Simulation summary

DFT-r2SCAN predicts that CsRbLi2Se2 (P4mm) (remark: doubtful: two programs disagree under PBEsol) has a birefringence (ne − no) of -0.052.
DFT-PBEsol gives NaBaAs (F-43m) a birefringence (ne − no) of 0.000.
DFT-r2SCAN predicts that Sr2OPo (P4/nmm) (remark: doubtful: two programs disagree under PBEsol) has a birefringence (ne − no) of -0.117.
DFT-r2SCAN predicts that cubic Au3As (Pm-3m) has a birefringence (ne − no) of 0.000.
DFT-r2SCAN predicts that Mg2Zn3Se5 (I-4m2) (remark: doubtful: two programs disagree under PBEsol) has a birefringence (ne − no) of -0.033.
DFT-PBEsol gives tetragonal Sc2Sr3O5Te (P4/mmm) (remark: doubtful: two programs disagree under PBEsol) a birefringence (ne − no) of -0.025.
DFT-PBEsol gives trigonal SnSi5C6 (P3m1) a birefringence (ne − no) of 0.086.
DFT-r2SCAN gives RbMgAgTe2 (I-4m2) (+1% uniaxial strain along [001], other dimensions held) (remark: doubtful: two programs disagree under PBEsol) a birefringence (ne − no) of -0.159.
DFT-PBEsol gives CaZn3O4 (Pm-3m) a birefringence (ne − no) of 0.000.
DFT-PBEsol gives tetragonal Li2RbBN2 (I4/mmm) a birefringence (ne − no) of 0.188.
DFT-r2SCAN gives tetragonal zinc sulfide (P42/mnm) a birefringence (ne − no) of 0.011. As measured, ZnS (wurtzite, P63mc) has a size of the birefringence of 0.004 (single crystal, at 1400 nm).
DFT-r2SCAN predicts that tetragonal CuNa4RbO2Se (P4/mmm) (on the lattice of KNa4CuO2Se) (remark: doubtful: two programs disagree under PBEsol) has a birefringence (ne − no) of 0.024.
DFT-PBEsol predicts that tetragonal ScLuO2S (P4mm) has a birefringence (ne − no) of -0.036.
DFT-PBEsol predicts that tetragonal AlAgSiSe4 (I-4) (remark: doubtful: two programs disagree under PBEsol) has a birefringence (ne − no) of -0.038.
DFT-PBEsol predicts that rhombohedral Al3Ga2N5 (R3m) has a birefringence (ne − no) of -0.004.
DFT-PBEsol gives rhombohedral AlMgBa2BO6 (R3m) (remark: doubtful: two programs disagree under PBEsol) a birefringence (ne − no) of -0.046.
DFT-PBEsol predicts that trigonal CdZnSrF6 (P312) (remark: doubtful: two programs disagree under PBEsol) has a birefringence (ne − no) of -0.045.
DFT-PBEsol predicts that trigonal CdCa2Te3 (P-3m1) (remark: doubtful: two programs disagree under PBEsol) has a birefringence (ne − no) of -0.050.
DFT-PBEsol gives trigonal Nb3K2CsO9 (P3m1) a birefringence (ne − no) of -0.130.
DFT-r2SCAN predicts that HfSn2O6 (P-31m) (+2.4% uniaxial strain along [0001], other dimensions held) (remark: doubtful: two programs disagree under PBEsol) has a birefringence (ne − no) of -0.050.
DFT-r2SCAN predicts that tetragonal CdCaSi2N4 (I-4) (on the lattice of CaZnSi2N4) (remark: doubtful) has a birefringence (ne − no) of -0.045.
DFT-r2SCAN predicts that cubic TiPbF6 (Fm-3m) (+3% uniaxial strain along [001]) (remark: doubtful) has a birefringence (ne − no) of -0.005.